First-principles data

Q: What does HSE06-D3(BJ)//r2SCAN+rVV10 give for the etch step (*C)3SiH + HF(g) → (*C)3SiF + H2(g) (HF replacing H) on H/4H-SiC(0001) at a coverage of one H on every surface Si site (A_cell = 0.98 nm²) (remark: on the hexagonally stacked one of this polytype's two terraces)?
A: The theoretical pre-reaction bandgap of the thin slab with surface states is 3.44 eV, the highest occupied level of the slab relative to the vacuum level before reaction is -6.51 eV, the vacuum-aligned LUMO level of the starting slab is -3.07 eV, the theoretical E_g of the thin slab at the TS, surface states included is 3.41 eV, the theoretical thin-slab band gap including surface states after the reaction step and removal of any gaseous product is 3.42 eV and the position of the slab's highest occupied electronic level after the step and loss of any gaseous product (vacuum level set to zero) is -6.71 eV.

Task: estimate the HSE06 result for interstitial C in diamond cubic Si in Fd-3m (charge +1, spin 1/2, about C2v symmetry, nucleus: Si with 4 Si at 2.34 to 2.36 Å, 6.77 Å from the atom with the most spin, mean of 4 alike).
Answer: atomic spin population (Voronoi partitioning) 0.003 electrons and integrated p spin density inside the atomic PAW sphere 0.001 electrons

Q: What does GGA-PBEsol give for B20 CoSi (remark: not checked against measurements)?
A: The ρ₀λ product (constant mean free path approximation) is 99.3 ×10⁻¹⁶ Ω m².

Q: What does RPBE//rev-vdW-DF2 give for Ru(acac)2(CO)2 adsorbed on Ru(0001) precovered with 7.5 H per nm² (1.59 nm² cell, acac: acetylacetonate) (remark: the same calculation in rev-vdW-DF2 missed its lab check on clean surfaces)?
A: The adsorption energy, with more negative values meaning stronger binding is 0.77 eV and the ΔE_ads relative to the clean surface (positive = weaker adsorption) is 0.24 eV.

Task: estimate the r2SCAN+rVV10 result for a substrate-free Hf0.5Zr0.5O2 film 6 cation layers thick, cut parallel to the (001) plane of the monoclinic P21/c crystal (Hf/Zr alternating plane by plane, after adsorption of 2 H2O per side per 27 Å² cell) (remark: not checked against measurements; sensitive to the arrangement of H).
Answer: Δd_1,2/d_bulk (cation layers counted from the higher-vacuum-level face) 1.1 %, Δd_2,3/d_bulk (cation layers counted from the higher-vacuum-level face) 0.1 %, Δd_3,4/d_bulk (cation layers counted from the higher-vacuum-level face) 0.2 %, Δd_4,5/d_bulk (cation layers counted from the higher-vacuum-level face) 0.0 % and Δd_5,6/d_bulk (cation layers counted from the higher-vacuum-level face) 0.9 %

Task: estimate the PBE0-D3(BJ)/SMD//B3LYP-D4 with no outer waters result for the aqueous conversion of [In(NH3)3(H2O)3]³⁺ (octahedral, singlet) to [In(NH3)3(H2O)2]³⁺ (trigonal bipyramidal, singlet) (balanced by liquid water) (remark: not checked against measurements).
Answer: ΔG°(25 °C) 16.6 kJ/mol

Task: estimate the PBE0-D3(BJ) result for the gas-phase reaction Ni(CH2CHCH2)Cp → Ni + cyclo[CH(CH2CHCH2)CHCHCHCH] (remark: not checked against measurements; a ground state's spin is unsure).
Answer: enthalpy change for the reaction at 298 K 327.2 kJ/mol and ΔS at 298 K and 1 bar 160 J/(mol K)

Q: What does ωB97M-V//r2SCAN+rVV10 give for the reaction Hf* + F* + HCl(g) → HfCl* + HF(g) at a top Hf atom (originally bonded to 6 F) on HfF4(100) (1.52 nm² cell) (remark: not checked against measurements)?
A: The ΔE_rxn for the ligand-uptake step is 0.22 eV.

Q: What does binary-encounter-Bethe (BEB) theory on Hartree-Fock orbitals with an ωB97M-V threshold give for gaseous AlCl2(NMe3) (name: dichloro(trimethylamine)aluminium) (remark: not checked against measurements)?
A: The maximum of the total ionization cross section σ_ion(E) for electron collisions is 19.2 Å² and the electron energy at the ionization cross section maximum is 70 eV.

Task: estimate the r2SCAN with semicore states result for an O atom (bonded to 1 Ga and 2 Zn at 1.81 to 1.94 Å) (the lower in coupling of 2 such) in amorphous Ga-Zn oxide (Ga:Zn = 1:2) (defect-free, quenched sample 1) (remark: such values missed their lab check; a learned potential made the glass; the sign means little, as η is near 1).
Answer: ¹⁷O quadrupolar coupling constant C_Q 4.23 MHz

Q: What does GGA-PBEsol give for rock-salt MgO with 4 Be for Mg in 16 formula units (one quasi-random cell, (001) film at -2% biaxial strain, space group P1, pseudocubic axes a ≤ b, single domain at 0 K and fixed strain) (remark: the same calculation in r2SCAN+rVV10 missed its lab check; r2SCAN+rVV10 misses the rise in permittivity seen in real (Be,Mg)O films)?
A: The mean zero-frequency dielectric permittivity ε(0) is 10.6, the static dielectric constant perpendicular to the film is 12.7, the static dielectric constant ε_0 in the a direction is 9.04, the total (electronic + ionic) dielectric constant along b is 9.95 and the static permittivity ε_c is 12.7.

Q: What does GGA-PBEsol give for polar orthorhombic (Pca21) Hf0.5Zr0.5O2 with Yb on 6.25% of the cation sites and compensating vacancies on 1.56% of the O sites (stress-free, one quasi-random Hf15Zr15Yb2O63 cell, uniform polarization reversal through the tetragonal structure) (remark: not checked against measurements)?
A: The polarization switching barrier is 43.2 meV per formula unit, the energy of the switched state relative to the initial state, with the dopant sites unchanged is 11.2 meV per formula unit and the spontaneous polarisation along c, taken as half the switched charge is 49.9 μC cm⁻².

Task: estimate the PBE0-D3(BJ) result for the gas-phase reaction Mo(NtBu)2(NMe2)2 → Mo(NtBu)2H(NMe2) + MeN=CH2 (remark: not checked against measurements).
Answer: one-step enthalpy of the transition state relative to the reactants at 298 K 190.8 kJ/mol and one-step activation entropy at 298 K and 1 bar -16 J/(mol K)

Task: estimate the ωB97M-V/SMD//B3LYP-D4 with 12 explicit outer waters plus a DLPNO-CCSD(T) correction found without them result for the aqueous-phase deprotonation reaction [Pd(C2H3N3)(H2O)3]²⁺ → [Pd(C2H3N3)(OH)(H2O)2]⁺ + H⁺ (ligand, in any protonation state: 1,2,4-triazole) (remark: the same calculation in ωB97M-V/SMD missed its lab check; the method's mean absolute error on like measurements is 1.9 log units).
Answer: acid dissociation constant (pKa) at 25 °C 3.7

Task: estimate the ωB97M-V//ωB97X-D3(BJ) result for the gas-phase dissociation SbMe2⁺ → SbMe + CH3⁺ (remark: not checked against measurements).
Answer: reaction energy for dissociation at 0 K 4.55 eV

Task: estimate the rev-vdW-DF2 result for Mo(NH2)Br* → Mo(HBr)(NH)* on the Mo/N-terminated β-Mo2N(001) surface (remark: this method puts whole depositions too far uphill; the program warned about an electronic state).
Answer: reaction energy with each species adsorbed separately 2.56 eV

Task: estimate the ωB97X-D3(BJ) result for gaseous SbOBr (name: bromooxoantimony).
Answer: zero-point energy 0.086 eV

Task: estimate the HSE06 on r2SCAN geometries result for the coherent (111) twin boundary in indium arsenide (InAs) in F-43m, cubic (rotation twin, 3% compression along the plane normal, enthalpy at that constant normal stress, repeat distance 34 Å) (remark: not checked against measurements).
Answer: theoretical bandgap of the fault-free crystal 0.388 eV

Q: What does PBE0-D3(BJ)/SMD//B3LYP-D4 give for the aqueous cleavage of the Si-Si bond of Si(SiH3)(CH3)(OH)-SiH3 (a cluster model of silicon with carbon) by F⁻ (explicit solvation by 3 further H2O, 1 mol dm⁻³ etchant, by an associative mechanism) (remark: this method missed its lab check)?
A: The Gibbs energy change ΔG for forming the prereaction complex from the separated reactants at 25 °C is 19.9 kJ/mol, the activation free energy from the separated reactants to the first transition state (Si–F bond formation) at 25 °C is 61.7 kJ/mol, the Gibbs free energy of the first intermediate (adduct) relative to the separated reactants at 25 °C is 57.1 kJ/mol, the Gibbs free energy of TS2 (Si–Si bond cleavage) relative to the separated reactants at 25 °C is 68.1 kJ/mol, the ΔG(IM2) relative to isolated reactants (bond cleaved, new group on central atom, T = 25 °C) is 47.4 kJ/mol and the Gibbs free energy change at 25 °C from the isolated reactants to the third transition state (transfer of hydrogen) is 47.3 kJ/mol.

Q: What does r²SCAN give for an In atom (with a share of the trapped electrons; neighbours O at 2.11, 2.15 and 2.17 Å; nearest metal Ga at 2.61 Å; 3.44 Å from the defect) at an O vacancy holding one H (charge -1; as H on metal; the missing O was bonded to 2 Ga and 1 Zn; nearest metals Ga at 1.7 Å, Ga at 1.8 Å, Zn at 3.1 Å, Zn at 3.3 Å and In at 3.4 Å) in underdense amorphous InGaZnO4 of density 5.24 g/cm³ (remark: not checked against measurements; a learned potential made the glass; metals trap two of the electrons, and in HSE06 such forms are almost never as stable as charge +1; without the cell's charged background, about 0.2 eV higher per unit of positive charge; with the core hole its sign may differ)?
A: The ΔE_B(In 1s, initial state) with respect to the pristine-film In average is 0.34 eV and the initial-state contribution to the In 1s binding energy shift, referenced to the same atom with no defect present is -0.22 eV.

Task: estimate the LAK on r2SCAN geometries result for a Zn atom (bonded to 4 O; 3.53 Å from the defect) at an O vacancy (charge 0; the missing O was bonded to 2 In, 1 Ga and 1 Zn; nearest metals Zn at 1.4 Å, In at 2.3 Å, In at 2.4 Å, Ga at 2.4 Å and Zn at 3.5 Å) in amorphous In-Ga-Zn oxide (In:Ga:Zn = 2:1:1) (remark: such values missed their lab check; a learned potential made the glass; it may ionize in a larger cell).
Answer: ⁶⁷Zn quadrupolar coupling constant C_Q 21.2 MHz

Q: What does rev-vdW-DF2 give for an adlayer of OH on Ni-terminated δ-Ni2Si(100) (axes b < a < c) (1.05 nm² cell) (remark: not checked against measurements; the surface itself rearranges)?
A: The average formation energy per adsorbed species at 7.6 per square nanometre, relative to H2O and H2 in the gas phase is -0.51 eV, the average formation energy per adsorbed species at 9.6 per square nanometre, relative to H2O and H2 in the gas phase is -0.45 eV, the average formation energy per adsorbed species at 11.5 per square nanometre, relative to H2O and H2 in the gas phase is -0.40 eV and the average formation energy per adsorbed species at 13.4 per square nanometre, relative to H2O and H2 in the gas phase is -0.21 eV.

Q: What does LAK with a full core hole on r2SCAN geometries give for an O atom (neighbours In at 2.05 Å (which has 5 O), In at 2.08 Å (6 O), In at 2.11 Å (6 O)) in a-In–Ga–Zn–O with cation ratio In:Ga:Zn = 4:1:1 (defect-free quenched configuration #3, spectral broadening 1 eV, measured ZnO peak used as the energy calibration standard) (remark: not checked against measurements; a learned potential made the glass)?
A: The O K-edge XAS peak cross-section (1st of 2 peaks) is 0.91 Mb and the absolute height of the 2nd of 2 peaks in the oxygen K-edge absorption spectrum is 0.72 Mb.

Task: estimate the r2SCAN+rVV10 result for tricarbonyl(trimethylenemethane)ruthenium adsorbed on a full inhibitor layer of benzenethiol (bound by PhSH → C6H5S* + ½ H2; 2.8 per nm²) on clean TiN(100) surface (in-plane cell area 1.78 nm²) (remark: its electronic state is in doubt).
Answer: shortest oxygen–hydrogen distance, from the molecule to an inhibitor 2.60 angstrom, elevation of the precursor's Ru above the highest non-hydrogen atom of the undisturbed layer 1.0 angstrom and Bader charge of the adsorbate -0.03 e